Computed values

When a free-standing (010) film of 6 cation layers cut from polar orthorhombic (Pca21) HfO2 (polar axis c, with 2 H2O taken up on each face per 26 Å² cell) is calculated with r2SCAN+rVV10 (remark: not checked against measurements; sensitive to the arrangement of H; the k-mesh can miss a band edge), the E_vac − E_VBM averaged over both surfaces is 7.27 eV, the electron affinity E_vac − E_C (avg. of both sides) is 2.23 eV and the computed bandgap (counting any surface states) is 5.0 eV.